PBE+D3 run on BiSbSTe₂ (space group R3m), two-dimensional (2D) nanosheet, thickness of 3 layers finished: calculated band gap = 0.41 eV